Experiment gives Cd(IO3)2 (phase not stated) a density of 6.48 g/cm³ (298 K). At the r²SCAN+rVV10 level, δ-cadmium iodate shows a shear modulus of 21.8 GPa, a Young's modulus of 56.4 GPa, a Poisson ratio of 0.29, a density of 5.51 g/cm³, a hydrostatic bulk modulus of 45.1 GPa and a universal anisotropy index of 0.40.
According to r2SCAN, zirconium diphosphide (ZrP2) (I4/mcm, No. 140) has an interband ε2 (3 eV) of 17 and an interband ε2 (5 eV) of 16.
At the r2SCAN level, K2Li2ZrSe4 (C2/m) shows a distance to the next valence band of 0.04 eV.
At the r²SCAN+U shifted to the HSE06 gap level, SrBi4Fe5O15 (P1) shows a calculated onset above band gap of 0.11 eV, an onset of direct absorption at 10 per μm of 1.80 eV, a direct absorption at 589 nm of 8.5 per μm and an efficiency of an ideal solar cell 0.5 μm thick by direct absorption of 29.0 %.